{"formula": "the reaction CH3CH2I* → C2H5* + I* on Ru(0001) precovered with 4.9 C2H5 per nm²", "case": "1.02 nm² cell", "xc": "r2SCAN+rVV10//rev-vdW-DF2", "remark": "the same calculation in rev-vdW-DF2 missed its lab check on clean surfaces' barriers; the layer has a lower arrangement that the search missed; the program warned about an electronic state; the search may have missed a lower arrangement of the layer", "intrinsic activation energy of the surface step, from the adsorbed reactant [eV]": 0.28, "reverse activation energy relative to the separately adsorbed products [eV]": 2.02, "TS energy shift, covered minus clean surface, gas-referenced [eV]": 0.76}